DFT results

According to r2SCAN+U, strontium iron niobate [P2$_{1}$/c] has a mean Bader basin volume (Sr) of 15.8 Å³, a mean Bader basin volume (Fe) of 7.4 Å³, a mean Bader basin volume (Nb) of 8.7 Å³ and a mean Bader basin volume (O) of 12.9 Å³.
At the r2SCAN+U level, WMnZn$_{2}$O$_{6}$ [P2$_{1}$/c] shows a mean Bader basin volume (Zn) of 9.4 Å³, a mean Bader basin volume (Mn) of 9.8 Å³, a mean Bader basin volume (W) of 8.5 Å³ and a mean Bader basin volume (O) of 11.8 Å³.